Simulation summary

We ran PBEsol on HSE06 geometries on the O vacancy (VO) in m-zirconia (charge +1, spin 1/2, on the O site with 3 Zr at a mean 2.09 Å, about C1 symmetry, nucleus: Zr with 6 O at 2.05 to 2.17 Å, 4.15 Å from the atom with the most spin) (remark: not checked against measurements) and found that its quadrupolar coupling constant of ⁹¹Zr is -61.6 MHz.